Simulation summary

| compound | system | theory | remark | result |
|---|---|---|---|---|
| α-cristobalite SiO2(101) slab with 4.9 single Si–OH groups per square nanometer of surface | reaction O-Zr(NEtMe)3* + NH2 → O-Zr(NEtMe)2(NMeCHMe)* + NH3 (hydrogen abstraction by a radical; following O-H* + Zr(NEtMe)4 → O-Zr(NEtMe)3* + HNEtMe; the grafted Zr is bonded to one O and one OH of the surface), cell area 1.63 nm² | r2SCAN+rVV10 | the saddle may be that of another motion | change in the cell's outward dipole (at the transition state, from the surface before the step) 0.04 e Å |
| clean mixed-dimer InP(001)-2×4 | reaction H2Se(g) → SeH* + H* (dissociative adsorption; SeH goes to the In atom and H to the P atom) at the two atoms of one dimer (bare In and bare P), cell area 2.77 nm² | r2SCAN+rVV10 | - | change in the cell's outward dipole (at the transition state, from the surface before the step) 0.05 e Å; change in the cell's outward dipole (with the products adsorbed, from the surface before the step) -0.38 e Å |
| bare (110) surface of rutile SnO2 | etch step PF3(g) → F (on 1 Sn) + PF2 (on 1 O and 1 Sn) (PF3 breaking its P-F bond), cell area 1.29 nm² | r2SCAN+rVV10 | sensitive to the slab's thickness | change in the cell's outward dipole (with the products adsorbed, from the surface before the step) 0.03 e Å |
| α-Al2O3(0001) hydroxylated to 15.3 bridging OH/nm² | reaction O-H* + BMe3 → O-BMe2* + CH4 (first ligand exchange), cell area 1.37 nm² | r2SCAN+rVV10 | - | change in the cell's outward dipole (after the step, with any gaseous product gone, from the surface before the step) -0.16 e Å |
| H:Si(100)-2×1 with both atoms of every dimer singly terminated | reaction Si-H* + La(iPrCp)3 → Si-La(iPrCp)2* + iPrCpH (ligand exchange on a hydrogen-ended surface), cell area 1.18 nm² | r2SCAN+rVV10 | crowded by its periodic images | change in the cell's outward dipole (at the transition state, from the surface before the step) 0.40 e Å |